Q: What does HSE06 on r2SCAN geometries give for an O atom (bonded to 1 In, 1 Ga and 1 Zn; 2.63 Å from the defect) at interstitial H (charge -1; as H on metal; nearest metals Zn at 1.6 Å, Zn at 1.7 Å, Ga at 3.0 Å, In at 3.1 Å and Zn at 3.1 Å) in underdense amorphous InGaZnO4 of density 5.24 g/cm³ (remark: such values missed their lab check; a learned potential made the glass; usually not the lowest form at this charge; includes a lasting rearrangement of the glass)?
A: The ¹⁷O quadrupolar coupling constant C_Q is 5.33 MHz.

Q: What does r2SCAN+rVV10//rev-vdW-DF2 give for HCOOH(ads) → HCOO(ads) + H(ads) on Rh(111) at a CH3C precoverage of 4.0 nm⁻² (slab area 1.01 × 10⁻¹⁴ cm² per cell) (remark: the same calculation in rev-vdW-DF2 missed its lab check on clean surfaces' barriers; any barrier to entering the layer is left out; the slab's lower magnetic state isn't used)?
A: The TS energy vs. gas-phase reactant is -0.67 eV.

Q: What does PBEsol give for anatase TiO2 with 1 Ti replaced by Si in a supercell of 8 formula units ((001) epilayer, biaxial strain -2%, SG P-42m, parent anatase axes, a ≤ b) (remark: not checked against measurements; includes local shifts around the defects)?
A: The ionic polarization P_ion (nominal charges) is 0.0 μC/cm².

Q: What does r2SCAN+rVV10 give for the etch step (*N)2(*NH)Si(NH2) + H2O(g) → (*N)2Si(NH2)(OH) + *NH2 (H2O breaking the Si-N back bond (to *NH)) on a-Si3N4 surface model with 4.3 NH2 sites and 4.3 NH sites per nm² (four-coordinate Si site, Si-N = 1.71/1.71/1.81/1.85 Å in the initial state, 1.71 Å bond dissociates, 1.16 nm² periodic cell) (remark: one patch of a glass that a learned potential made; one site of one small amorphous model; the surface is metastable, as it has a lower form)?
A: The E_HOMO − E_vac of the slab before reaction is -4.52 eV and the lowest unoccupied level of the slab relative to the vacuum level before reaction is -0.78 eV.